Simulation summary

InPbSb in #186; MACE-MPA-0 (machine-learned potential); K<sub>0</sub>: 23 GPa
CaZnOS in P63mc; DFT-PBEsol; K<sub>0</sub>: 78 GPa
C20H28Cl2O4 in P21/c; HSE06+D3(BJ); K<sub>0</sub>: 9 GPa
AlCo<sub>2</sub>Ru<sub>2</sub>Ti<sub>2</sub>Zn in #115; SevenNet-0 (machine-learned potential); K<sub>0</sub>: 202 GPa